At the r²SCAN level, monoclinic Tl2InCr2HfSe8 (C2/m, #12) shows a modulus of elasticity in shear of 13 GPa and a Young's modulus of 34 GPa. At the r²SCAN level, orthorhombic Ba2MnO4 (Pnma, #62) shows a modulus of elasticity in shear of 25 GPa and a Young's modulus of 68 GPa. According to r2SCAN+rVV10, monoclinic AlRhBr2Cl4 (C2/c, #15) has a modulus of elasticity in shear of 14 GPa and a Young's modulus of 35 GPa. At the r²SCAN level, Hf11Sn2N10 (P63/mmc) shows a modulus of elasticity in shear of 132 GPa and a Young's modulus of 325 GPa.